First-principles data

Al2WZn in No. 119
functional: PET-OMAD-S (machine-learned potential)
lowest optical phonon frequency at Γ (imaginary shown as negative): 143.0 1/cm

In2LaMgPd4 in No. 166
functional: MACE-MPA-0 (machine-learned potential)
lowest optical phonon frequency at Γ (imaginary shown as negative): 50.00 1/cm

BeHgGe2P4 in I-4
functional: PET-OMAD-S (machine-learned potential)
lowest optical phonon frequency at Γ (imaginary shown as negative): 75.01 1/cm

Ni4Cu3Zn in I4/mmm
functional: MACE-MPA-0 (machine-learned potential)
lowest optical phonon frequency at Γ (imaginary shown as negative): 87.25 1/cm